According to DFT (r2SCAN), Gd3CuO6 (space group P-1) has a largest atomic moment of 6.85 μB, a magnetisation of 0.00 T and a lead of parallel spins over the best other order of -4 meV per magnetic atom.
According to r2SCAN+rVV10, AlBiTeO₆ (space group #163) has a formation energy of -1.90 eV/atom.
At the DD-RSH-CAM with spin-orbit coupling level, Hf₂Na₆O₇ (space group #2) shows a calculated band gap of 6.44 eV.
According to DFT (r2SCAN), Co₄TmB (space group #191) (remark: 4f moments left out; the magnetic order is undecided) has a largest atomic moment of 1.91 μB, a magnetisation of 0.73 T and a size of the spin polarisation at Fermi level of 31 %.
According to optB86b-vdW, IrRh₂Te₆ (space group #12) has a formation energy of -0.35 eV/atom.
According to DFT (r2SCAN), Al₄Th₃ (space group #71) has a calculated band gap of 0.00 eV.
At the DFT (r2SCAN) level, Pt₃Pr₇ (space group #186) shows a bulk modulus of 54 GPa.
According to perturbation theory (r2SCAN), MoGa₂O₆ (space group #136) has an electronic permittivity, as AMSET was given it of 6.0.